{"compound": "HfMoS3Te", "space_group": "P3m1, #156", "method": "DFT-r2SCAN", "D(E) averaged from about 0.2 eV below to about 0.2 eV above E_F [states/eV per atom]": 0.499}
{"compound": "Lu2C", "space_group": "P-3m1", "method": "HSE03+SOC", "D(E) averaged from about 0.2 eV below to about 0.2 eV above E_F [states/eV per atom]": 0.510, "⟨v_F⟩ [10⁵ m/s]": 2.604}
{"compound": "NiB (nickel monoboride)", "space_group": "I41/amd, #141", "method": "r2SCAN+SOC", "D(E) averaged from about 0.2 eV below to about 0.2 eV above E_F [states/eV per atom]": 0.550}
{"compound": "Sc3Pd2Zn3Si", "space_group": "P-62m", "method": "DFT (LDA)", "remark": "doubtful", "D(E) averaged from about 0.2 eV below to about 0.2 eV above E_F [states/eV per atom]": 0.504}
{"compound": "TaWTi2C4", "space_group": "Pmm2, #25", "method": "rev-vdW-DF2", "D(E) averaged from about 0.2 eV below to about 0.2 eV above E_F [states/eV per atom]": 0.832}
{"compound": "Au2Ga2Sn", "space_group": "P-3m1, #164", "method": "DFT-PBEsol", "D(E) averaged from about 0.2 eV below to about 0.2 eV above E_F [states/eV per atom]": 0.408, "ħω_p (directional average) [eV]": 8.206, "intraband plasma frequency ω_p (E ∥ ab) [eV]": 8.297, "unscreened plasma frequency along c [eV]": 8.021, "orientation-averaged ρλ product [10⁻¹⁶ Ω m²]": 8.629, "ρ_0λ within the basal plane [10⁻¹⁶ Ω m²]": 8.505}
{"compound": "Pb2C", "space_group": "I-4m2, #119", "method": "DFT-r2SCAN", "remark": "doubtful", "D(E) averaged from about 0.2 eV below to about 0.2 eV above E_F [states/eV per atom]": 0.440}
{"compound": "TaVWRu", "space_group": "P4mm, #99", "method": "rVV10", "D(E) averaged from about 0.2 eV below to about 0.2 eV above E_F [states/eV per atom]": 0.551, "⟨v_F⟩ [10⁵ m/s]": 3.104}
{"compound": "Au2CuAl", "space_group": "Cmmm, #65", "method": "DFT-r2SCAN", "D(E) averaged from about 0.2 eV below to about 0.2 eV above E_F [states/eV per atom]": 0.255, "⟨v_F⟩ [10⁵ m/s]": 11.69, "ħω_p (directional average) [eV]": 8.228, "orientation-averaged ρλ product [10⁻¹⁶ Ω m²]": 9.090}
{"compound": "CeNi2B2C (cerium nickel borocarbide)", "space_group": "I4/mmm, #139", "method": "DFT-r2SCAN", "D(E) averaged from about 0.2 eV below to about 0.2 eV above E_F [states/eV per atom]": 0.906}
{"compound": "HfZr3Pd2", "space_group": "P4mm, #99", "method": "MS-B86bl", "D(E) averaged from about 0.2 eV below to about 0.2 eV above E_F [states/eV per atom]": 0.679}
{"compound": "FePt2Ni", "space_group": "P4/mmm, #123", "method": "DFT-HSE06", "D(E) averaged from about 0.2 eV below to about 0.2 eV above E_F [states/eV per atom]": 0.258, "spin polarisation of the electronic states near the Fermi level [%]": -28.19, "maximum site-projected spin moment [μB]": 3.753}